Simulation summary

CuAu-ordered GaAlN2 [P-4m2], +1% biaxial strain in the (001) plane, other dimensions held; PBEsol; mean nearest-neighbour distance 1.922 Å; min. Ga–1NN distance 1.962 Å; longest Ga–X distance (X = first-shell neighbor) 1.962 Å
InAl2PAs2 [P3m1], -2.25% uniaxial strain along [1-100], other dimensions held; PBEsol; mean nearest-neighbour distance 2.426 Å; min. P–1NN distance 2.366 Å; longest P–X distance (X = first-shell neighbor) 2.427 Å
AlGa2PSb2 [I-4m2], constrained to the Ga2AlPAs2 lattice; PBEsol; mean nearest-neighbour distance 2.393 Å; average of the 4 shortest interatomic distances from the Sb site 2.490 Å
Ga2PAs [P-4m2], constrained to the Al2PAs lattice; PBEsol; mean nearest-neighbour distance 2.406 Å; average of the 4 shortest interatomic distances from the Ga site 2.414 Å
VTaN2 [P-6m2], constrained to the TaNbN2 lattice; PBEsol; mean nearest-neighbour distance 2.196 Å; average of the 6 shortest interatomic distances from the V site 2.175 Å
copper scandium oxide [R-3m], constrained to the CuInO2 lattice; PBEsol; mean nearest-neighbour distance 1.937 Å; average of the 6 shortest interatomic distances from the Sc site 2.168 Å
InScN2 [P-4m2], on the lattice of InGaN2; PBEsol; mean nearest-neighbour distance 2.035 Å; average of the 4 shortest interatomic distances from the Sc site 2.018 Å
V3HfN4 [P4/mmm], constrained to the HfTi3N4 lattice; PBEsol; mean nearest-neighbour distance 2.041 Å; average of the 6 shortest interatomic distances from the V site 2.142 Å
PbGe [F-43m], constrained to the SnGe lattice; PBEsol; mean nearest-neighbour distance 2.645 Å; average of the 4 shortest interatomic distances from the Pb site 2.645 Å
Ga3P2Sb [I-4m2], constrained to the Ga3P2As lattice; PBEsol; mean nearest-neighbour distance 2.357 Å; average of the 4 shortest interatomic distances from the Sb site 2.517 Å
K2NaScF6 [Fm-3m], on the lattice of K2NaAlF6; PBEsol; mean nearest-neighbour distance 2.161 Å; average of the 6 shortest interatomic distances from the Sc site 1.968 Å
Co2LaB2 [I4/mmm], +3% [001] uniaxial strain, lateral dimensions fixed; PBEsol; mean nearest-neighbour distance 2.192 Å; min. La–1NN distance 3.068 Å; longest La–X distance (X = first-shell neighbor) 3.557 Å
BiScInN3 [I4mm], on the lattice of YScInN3; r2SCAN; mean nearest-neighbour distance 2.241 Å; average of the 6 shortest interatomic distances from the Bi site 2.384 Å
AlGaInN3 [P3m1], -2.4% biaxial (0001) strain at constant perpendicular cell length; PBEsol; mean nearest-neighbour distance 1.918 Å; min. In–1NN distance 2.057 Å; longest In–X distance (X = first-shell neighbor) 2.145 Å
AuGa2 [Fm-3m], +3% biaxial strain in the (001) plane, other dimensions held; PBEsol; mean nearest-neighbour distance 2.688 Å; min. Au–1NN distance 2.688 Å; longest Au–X distance (X = first-shell neighbor) 2.688 Å
InBPSb [R3m], +3% biaxial (0001) strain at constant perpendicular cell length; PBEsol; mean nearest-neighbour distance 2.219 Å; min. P–1NN distance 1.960 Å; longest P–X distance (X = first-shell neighbor) 1.960 Å